First-principles data

| compound | space group | theory | remark | result |
|---|---|---|---|---|
| La$_2$Zn$_6$Ge$_3$ | P$\bar{6}$2m | r2SCAN + spin-orbit coupling | The undoped crystal's own electrons and holes change the coefficient by 10 μV/K or more up to 10²⁰ per cm³ at 300 K, up to 10²⁰ at 600 K and up to 10²¹ at 900 K, and the second set's often at heavier doping and lower temperature too. Those values, of which some even have their sign reversed, hang on the overlap, and on giving electrons and holes the same relaxation time. r2SCAN can close a real gap. HSE06 gives these bands no gap | undoped Seebeck coefficient with scattering by density of states (300 K) 11 μV/K; undoped Seebeck coefficient with scattering by density of states (600 K) 12 μV/K; undoped Seebeck coefficient with scattering by density of states (900 K) 11 μV/K |
| LiGa | Fd$\bar{3}$m | r2SCAN + spin-orbit coupling | The undoped crystal's own electrons and holes change the coefficient by 10 μV/K or more up to 10²⁰ per cm³ at 300 K, up to 10²⁰ at 600 K and up to 10²⁰ at 900 K, and the second set's often at heavier doping and lower temperature too. Those values, of which some even have their sign reversed, hang on the overlap, and on giving electrons and holes the same relaxation time. r2SCAN can close a real gap. HSE06 gives these bands no gap | undoped Seebeck coefficient with scattering by density of states (300 K) 106 μV/K; undoped Seebeck coefficient with scattering by density of states (600 K) 89 μV/K; undoped Seebeck coefficient with scattering by density of states (900 K) 74 μV/K |
| ordered Bi$_2$Te$_{1.5}$Se$_{1.5}$ | R3m | r2SCAN + spin-orbit coupling | The undoped crystal's own electrons and holes change the coefficient by 10 μV/K or more up to 10¹⁹ per cm³ at 300 K, up to 10²⁰ at 600 K and up to 10²⁰ at 900 K, and the second set's often at heavier doping and lower temperature too. Those values, of which some even have their sign reversed, hang on the gap, and on giving electrons and holes the same relaxation time. r2SCAN usually makes a gap too narrow. HSE06 gives these bands a gap of 0.17 eV | undoped Seebeck coefficient with scattering by density of states (300 K) -188 μV/K; undoped Seebeck coefficient with scattering by density of states (600 K) -158 μV/K; undoped Seebeck coefficient with scattering by density of states (900 K) -131 μV/K |
| HoB4 | P4/mbm | r2SCAN + spin-orbit coupling | The undoped crystal's own electrons and holes change the coefficient by 10 μV/K or more up to 10²¹ per cm³ at 300 K, up to 10²¹ at 600 K and up to 10²¹ at 900 K, and the second set's often at heavier doping and lower temperature too. Those values hang on the overlap, and on giving electrons and holes the same relaxation time. r2SCAN can close a real gap | undoped Seebeck coefficient with scattering by density of states (300 K) 2 μV/K; undoped Seebeck coefficient with scattering by density of states (600 K) -3 μV/K; undoped Seebeck coefficient with scattering by density of states (900 K) -6 μV/K |
| BiInSe$_3$ | R3m | r2SCAN + spin-orbit coupling | The undoped crystal's own electrons and holes change the coefficient by 10 μV/K or more up to 10¹⁸ per cm³ at 600 K and up to 10¹⁹ at 900 K, and the second set's often at heavier doping and lower temperature too. Those values hang on the gap, and on giving electrons and holes the same relaxation time. r2SCAN usually makes a gap too narrow. HSE06 gives these bands a gap of 0.64 eV | undoped Seebeck coefficient with scattering by density of states (300 K) -364 μV/K; undoped Seebeck coefficient with scattering by density of states (600 K) -225 μV/K; undoped Seebeck coefficient with scattering by density of states (900 K) -161 μV/K |
| NaNbN$_2$ | R$\bar{3}$m | r2SCAN + spin-orbit coupling | - | undoped Seebeck coefficient with scattering by density of states (600 K) 445 μV/K; undoped Seebeck coefficient with scattering by density of states (900 K) 198 μV/K |
| Zn$_2$SiTe$_4$ | I$\bar{4}$2m | HSE06 + spin-orbit coupling | - | undoped Seebeck coefficient with scattering by density of states (900 K) -485 μV/K |
| CdGa4Sb4Se | R3m | r2SCAN + spin-orbit coupling | The undoped crystal's own electrons and holes change the coefficient by 10 μV/K or more up to 10¹⁸ per cm³ at 600 K and up to 10¹⁹ at 900 K, and the second set's often at heavier doping and lower temperature too. Those values, of which some even have their sign reversed, hang on the gap, and on giving electrons and holes the same relaxation time. r2SCAN usually makes a gap too narrow. HSE06 gives these bands a gap of 0.60 eV | undoped Seebeck coefficient with scattering by density of states (300 K) -442 μV/K; undoped Seebeck coefficient with scattering by density of states (600 K) -221 μV/K; undoped Seebeck coefficient with scattering by density of states (900 K) -154 μV/K |
| ZrSn$_2$Se$_4$ | Pbam | r2SCAN + spin-orbit coupling | The undoped crystal's own electrons and holes change the coefficient by 10 μV/K or more up to 10¹⁸ per cm³ at 600 K and up to 10¹⁹ at 900 K, and the second set's often at heavier doping and lower temperature too. Those values hang on the gap, and on giving electrons and holes the same relaxation time. r2SCAN usually makes a gap too narrow. HSE06 gives these bands a gap of 0.99 eV | undoped Seebeck coefficient with scattering by density of states (600 K) 308 μV/K; undoped Seebeck coefficient with scattering by density of states (900 K) 147 μV/K |
| Cd4TeSeS2 | I-42m | HSE06 + spin-orbit coupling | - | undoped Seebeck coefficient with scattering by density of states (900 K) -814 μV/K |
| CaRh2O4 | Pnma | r2SCAN + spin-orbit coupling | The undoped crystal's own electrons and holes change the coefficient by 10 μV/K or more up to 10¹⁹ per cm³ at 900 K, and the second set's often at heavier doping and lower temperature too. Those values, of which some even have their sign reversed, hang on the gap, and on giving electrons and holes the same relaxation time. r2SCAN usually makes a gap too narrow. HSE06 gives these bands a gap of 2.76 eV; The holes are so heavy that they may hop rather than move in bands, which the calculation assumes | undoped Seebeck coefficient with scattering by density of states (900 K) -678 μV/K |
| CaPdTe | P6$_3$/mmc | HSE06 + spin-orbit coupling | - | undoped Seebeck coefficient with scattering by density of states (300 K) -93 μV/K; undoped Seebeck coefficient with scattering by density of states (600 K) -50 μV/K; undoped Seebeck coefficient with scattering by density of states (900 K) 6 μV/K |
| ordered HgTe$_{0.25}$Se$_{0.25}$S$_{0.5}$ | I$\bar{4}$2m | r2SCAN + spin-orbit coupling | The undoped crystal's own electrons and holes change the coefficient by 10 μV/K or more up to 10¹⁹ per cm³ at 300 K, up to 10²⁰ at 600 K and up to 10²⁰ at 900 K, and the second set's often at heavier doping and lower temperature too. Those values, of which some even have their sign reversed, hang on the gap, and on giving electrons and holes the same relaxation time. r2SCAN usually makes a gap too narrow | undoped Seebeck coefficient with scattering by density of states (300 K) -115 μV/K; undoped Seebeck coefficient with scattering by density of states (600 K) -87 μV/K; undoped Seebeck coefficient with scattering by density of states (900 K) -73 μV/K |
| BaPt | P6$_3$/mmc | HSE06 + spin-orbit coupling | - | undoped Seebeck coefficient with scattering by density of states (300 K) -6 μV/K; undoped Seebeck coefficient with scattering by density of states (600 K) 3 μV/K; undoped Seebeck coefficient with scattering by density of states (900 K) 9 μV/K |
| cubic PtBi$_2$ | - | r2SCAN + spin-orbit coupling | The undoped crystal's own electrons and holes change the coefficient by 10 μV/K or more up to 10²¹ per cm³ at 300 K, up to 10²¹ at 600 K and up to 10²¹ at 900 K, and the second set's often at heavier doping and lower temperature too. Those values hang on the overlap, and on giving electrons and holes the same relaxation time. HSE06 gives these bands no gap | undoped Seebeck coefficient with scattering by density of states (300 K) -9 μV/K; undoped Seebeck coefficient with scattering by density of states (600 K) -20 μV/K; undoped Seebeck coefficient with scattering by density of states (900 K) -25 μV/K |
| Ag$_2$GeP$_2$ | I$\bar{4}$2d | HSE06 + spin-orbit coupling | - | undoped Seebeck coefficient with scattering by density of states (300 K) 120 μV/K; undoped Seebeck coefficient with scattering by density of states (600 K) 33 μV/K; undoped Seebeck coefficient with scattering by density of states (900 K) -4 μV/K |
| rhombohedral AgBiSe$_2$ | R$\bar{3}$m | r2SCAN + spin-orbit coupling | The undoped crystal's own electrons and holes change the coefficient by 10 μV/K or more up to 10¹⁸ per cm³ at 300 K, up to 10¹⁹ at 600 K and up to 10²⁰ at 900 K, and the second set's often at heavier doping and lower temperature too. Those values hang on the gap, and on giving electrons and holes the same relaxation time. r2SCAN usually makes a gap too narrow. HSE06 gives these bands a gap of 0.38 eV | undoped Seebeck coefficient with scattering by density of states (300 K) -310 μV/K; undoped Seebeck coefficient with scattering by density of states (600 K) -152 μV/K; undoped Seebeck coefficient with scattering by density of states (900 K) -84 μV/K |
| AgCdInSe3 | Cm | r2SCAN + spin-orbit coupling | The undoped crystal's own electrons and holes change the coefficient by 10 μV/K or more up to 10¹⁸ per cm³ at 300 K, up to 10¹⁹ at 600 K and up to 10²⁰ at 900 K, and the second set's often at heavier doping and lower temperature too. Those values, of which some even have their sign reversed, hang on the gap, and on giving electrons and holes the same relaxation time. r2SCAN usually makes a gap too narrow. HSE06 gives these bands a gap of 0.71 eV | undoped Seebeck coefficient with scattering by density of states (300 K) -278 μV/K; undoped Seebeck coefficient with scattering by density of states (600 K) -136 μV/K; undoped Seebeck coefficient with scattering by density of states (900 K) -99 μV/K |
| HgCd$_2$Te$_2$Se | Cmc2$_1$ | r2SCAN + spin-orbit coupling | The undoped crystal's own electrons and holes change the coefficient by 10 μV/K or more up to 10¹⁸ per cm³ at 600 K and up to 10¹⁹ at 900 K, and the second set's often at heavier doping and lower temperature too. Those values, of which some even have their sign reversed, hang on the gap, and on giving electrons and holes the same relaxation time. r2SCAN usually makes a gap too narrow. HSE06 gives these bands a gap of 0.78 eV | undoped Seebeck coefficient with scattering by density of states (300 K) -715 μV/K; undoped Seebeck coefficient with scattering by density of states (600 K) -341 μV/K; undoped Seebeck coefficient with scattering by density of states (900 K) -221 μV/K |
| pyrochlore Sn$_2$Ta$_2$O$_7$ | - | r2SCAN + spin-orbit coupling | The undoped crystal's own electrons and holes change the coefficient by 10 μV/K or more up to 10¹⁸ per cm³ at 900 K, and the second set's often at heavier doping and lower temperature too. Those values hang on the gap, and on giving electrons and holes the same relaxation time. r2SCAN usually makes a gap too narrow. HSE06 gives these bands a gap of 2.27 eV; The holes are so heavy that they may hop rather than move in bands, which the calculation assumes | undoped Seebeck coefficient with scattering by density of states (900 K) -656 μV/K |
| P-phase Cu$_2$MoS$_4$ | - | HSE06 + spin-orbit coupling | - | undoped Seebeck coefficient with scattering by density of states (900 K) 187 μV/K |
| ordered Ba$_{0.5}$Ca$_{0.5}$As | P$\bar{6}$m2 | r2SCAN + spin-orbit coupling | The undoped crystal's own electrons and holes change the coefficient by 10 μV/K or more up to 10¹⁸ per cm³ at 300 K, up to 10¹⁹ at 600 K and up to 10²⁰ at 900 K, and the second set's often at heavier doping and lower temperature too. Those values, of which some even have their sign reversed, hang on the gap, and on giving electrons and holes the same relaxation time. r2SCAN usually makes a gap too narrow. HSE06 gives these bands a gap of 0.44 eV | undoped Seebeck coefficient with scattering by density of states (300 K) -260 μV/K; undoped Seebeck coefficient with scattering by density of states (600 K) -182 μV/K; undoped Seebeck coefficient with scattering by density of states (900 K) -155 μV/K |
| Rh$_6$Sn$_5$B$_2$ | P$\bar{6}$2m | HSE06 + spin-orbit coupling | - | undoped Seebeck coefficient with scattering by density of states (300 K) -1 μV/K; undoped Seebeck coefficient with scattering by density of states (600 K) -1 μV/K; undoped Seebeck coefficient with scattering by density of states (900 K) 1 μV/K |
| RbInTe$_2$ | I4/mcm | r2SCAN + spin-orbit coupling | - | undoped Seebeck coefficient with scattering by density of states (600 K) -960 μV/K; undoped Seebeck coefficient with scattering by density of states (900 K) -648 μV/K |